{"formula": "Fr3 H7 Os1", "sg": "Fmm2, No. 42", "xc": "r²SCAN", "energy offset between the first and second valence bands [eV]": 0.00}
{"formula": "Sn1 Sr2 Zn2", "sg": "C2/m, No. 12", "xc": "r²SCAN", "mean net atomic charge of Sr from Bader analysis [e]": 1.30, "mean net atomic charge of Zn from Bader analysis [e]": -0.71, "mean net atomic charge of Sn from Bader analysis [e]": -1.20}
{"formula": "PrPtF7", "sg": "P21/c", "xc": "r²SCAN", "remark": "4f levels left out", "hull distance [meV/atom]": 0.0, "calculated density [g/cc]": 5.63, "formation energy E_f calculated with spin–orbit coupling (SOC) [eV atom⁻¹]": -2.829}
{"formula": "Ca4 Ga1 Sn3", "sg": "Pmm2, No. 25", "xc": "r²SCAN", "bulk resistivity times mean free path along the axis where the product is largest [×10⁻¹⁶ Ω m²]": 198}